Simulation summary

RPBE on rescaled PBEsol geometries gives a large island, one atomic layer thick, on the (0001) facet of Ru (elemental ruthenium) in P6₃/mmc (unreconstructed, Wulff shape at 0 K from the close-packed steps (A and B in turn) and the open step along [1-100]) (remark: the same calculation in r2SCAN+rVV10 missed its lab check; not converged with the slab's thickness or the k-mesh) a ratio of maximum to minimum island width of 1.14, a share of the island's perimeter (taken by the close-packed steps (A and B in turn)) of 96 % and a proportion of the island's total edge length formed by [11̄00]-oriented open steps of 4 %.